1. tetragonal TiZrSr2O6 (P4mm, #99): DFT (PBEsol) density ρ 5.200 g/cm3, nearest-neighbor distance averaged over all atoms 2.077 Å, lattice parameter along the a axis 5.638 Å, unit-cell edge length c 4.122 Å, average distance from Sr to its 12 nearest neighbors 2.859 Å
2. tetragonal Pb2CaSrO6 (I-42m, #121): DFT (PBEsol) density ρ 7.374 g/cm3, nearest-neighbor distance averaged over all atoms 2.229 Å, lattice parameter along the a axis 5.794 Å, unit-cell edge length c 8.561 Å, average distance from Pb to its 6 nearest neighbors 2.154 Å
3. Ba4Si3GeO12 (P1): DFT (PBEsol) density ρ 4.640 g/cm3, nearest-neighbor distance averaged over all atoms 1.841 Å, lattice parameter along the a axis 4.565 Å, lattice constant b 5.611 Å, unit-cell edge length c 12.55 Å, average distance from Ge to its 4 nearest neighbors 1.766 Å
4. orthorhombic Ni5CoFePt (Immm, #71): DFT (PBEsol) density ρ 11.20 g/cm3, nearest-neighbor distance averaged over all atoms 2.502 Å, lattice parameter along the a axis 5.004 Å, lattice constant b 5.011 Å, unit-cell edge length c 7.133 Å, average distance from Ni to its 12 nearest neighbors 2.510 Å